Simulation summary

We ran r²SCAN+rVV10 on the etch reaction SrF2(s) + CO(g) → SrF2(CO)(g) of bulk SrF2 [Fm-3m] and found that its overall reaction energy, normalised to the number of atoms removed is 4.29 eV.
When the etch reaction 1/2 Cu2O(s) + HCl(g) + pyridine(g) → CuCl(py)(g) + 0.5 H2O(g) (py = pyridine) of Cu2O bulk phase [Pn-3m] is calculated with r²SCAN+rVV10, the overall reaction energy, normalised to the number of atoms removed is -0.33 eV.
When the reaction Y* + 3 F* + Sn(acac)2(g) → YF2(acac)(g) + SnF(acac)(g) at the added Y atom (originally bonded to 6 F) on YF3(010) with one added YF3 unit (1.66 nm² cell) is calculated with RPBE//r²SCAN+rVV10 (remark: r2SCAN+rVV10 missed its lab check on which materials etch), the overall reaction energy, normalised to the number of atoms removed is 0.74 eV.
When the etch reaction PbF2(s) + pyridine(g) → PbF2(py)(g) (py = pyridine) of PbF2 bulk phase [Fm-3m] is calculated with RPBE//r²SCAN+rVV10 (remark: only r2SCAN+rVV10 has a lab check's verdict), the overall reaction energy, normalised to the number of atoms removed is 0.81 eV.